LAK predicts that Ru2Nb3N5 in R-3m, rhombohedral has a N(E) within ~0.2 eV of E_F of 0.337 states/eV per atom.

r²SCAN+rVV10 gives Al4HfZrC5 in R3m, rhombohedral (-3% biaxial strain in (0001), no Poisson relaxation) a N(E) within ~0.4 eV of E_F of 0.149 states/eV per atom.

SevenNet-0 (machine-learned potential) gives Na3AuO in Pm-3m (remark: without LO-TO splitting) a highest optical phonon frequency at Γ of 329 cm^-1.

PBE+rVV10L gives MgAl2SiO6 in P-6m2, hexagonal (at a pressure of 3 GPa) a calculated minimum direct band gap of 1.604 eV.